crystal	system	method	result
Al(C8H4O4)(H2O)4⁺ (aq)	octahedral, singlet, ligand bound by 2 carboxyl O; ligand, in any protonation state: phthalate	ωB97M-V/SMD//B3LYP-D4 with no outer waters	E_HOMO -9.537 eV; ε_LUMO (orbital may be diffuse) 0.421 eV; ΔG_solv (implicit solvent) -492.1 kJ mol⁻¹; electric dipole moment μ (centre-of-mass origin) 24.92 D
[VF4(OH)(H2O)]⁻ anion in water	spin-1/2 octahedral complex	ωB97M-V/SMD//B3LYP-D4 with no outer waters	E_HOMO -9.982 eV; ε_LUMO (orbital may be diffuse) -0.461 eV; ΔG_solv (implicit solvent) -291.9 kJ mol⁻¹; electric dipole moment μ (centre-of-mass origin) 6.16 D
Sn(C2H8NO)2(OH)2²⁺ (aq)	distorted seesaw, singlet, ligand bound by 2 alcohol OH, protonated at amine N ×2 and coordinated alcohol O ×2; ligand, in any protonation state: ethanolamine	ωB97M-V/SMD//B3LYP-D4 with no outer waters	E_HOMO -9.268 eV; ε_LUMO (orbital may be diffuse) 0.672 eV; ΔG_solv (implicit solvent) -787.4 kJ mol⁻¹; electric dipole moment μ (centre-of-mass origin) 13.96 D
aqueous species Pd(C10H12N2O8)²⁻	square planar, singlet, ligand bound by 2 amine N and 2 carboxyl O; ligand, in any protonation state: ethylenediaminetetraacetate	ωB97M-V/SMD//B3LYP-D4 with no outer waters	E_HOMO -9.115 eV; ε_LUMO (orbital may be diffuse) 0.390 eV; ΔG_solv (implicit solvent) -727.4 kJ mol⁻¹; electric dipole moment μ (centre-of-mass origin) 11.27 D
Ti(C3H2O4)(H2O)4⁺ (aq)	octahedral, doublet, ligand bound by 2 carboxyl O; ligand, in any protonation state: malonate	ωB97M-V/SMD//B3LYP-D4 with no outer waters	E_HOMO -8.815 eV; ε_LUMO (orbital may be diffuse) 0.403 eV; ΔG_solv (implicit solvent) -543.7 kJ mol⁻¹; electric dipole moment μ (centre-of-mass origin) 26.47 D
[Co(C5H7NO4)(H2O)3] in aqueous solution	octahedral, quartet, ligand bound by 1 amine N and 2 carboxyl O; ligand, in any protonation state: L-glutamate	ωB97M-V/SMD//B3LYP-D4 with no outer waters	E_HOMO -9.342 eV; ε_LUMO (orbital may be diffuse) 0.619 eV; ΔG_solv (implicit solvent) -229.3 kJ mol⁻¹; molecular electric dipole moment 15.45 D
[Fe(C6H5N3)2(H2O)4]³⁺(aq)	octahedral, sextet, ligand bound by 2 ring N, protonated at ring N ×2; ligand, in any protonation state: benzotriazole	ωB97M-V/SMD//B3LYP-D4 with no outer waters	E_HOMO -9.524 eV; ε_LUMO (orbital may be diffuse) -2.731 eV; ΔG_solv (implicit solvent) -1550.3 kJ mol⁻¹; electric dipole moment μ (centre-of-mass origin) 19.52 D
aqueous species TeOF4²⁻	SPY-5, singlet	ωB97M-V/SMD//B3LYP-D4 with no outer waters	E_HOMO -9.561 eV; ε_LUMO (orbital may be diffuse) 0.877 eV; ΔG_solv (implicit solvent) -870.8 kJ mol⁻¹; electric dipole moment μ (centre-of-mass origin) 6.03 D